Computed values

niobium indium gallium carbide Nb₄InGaC₂ (space group #187), neutral vacant C site, 32-atom simulation cell by HSE12s → density of states N(E) averaged over approximately E_F ± 0.4 eV 0.388 states/eV per atom